Crystal & Case & Method & Remark & Highest occupied level relative to that of the wurtzite phase, aligned at the anions [eV] & LUMO level relative to the wurtzite phase's LUMO, aligned at the anions [eV] \\
\hline
zinc-blende AlN co-doped with 4.17% Ti on the cation sublattice and 4.17% C on the anion sublattice & zero stress, one Al46Ti2C2N46 special quasirandom structure (SQS) & HSE06 on r2SCAN+rVV10 geometries & not checked against measurements & -0.04 & -0.96 \\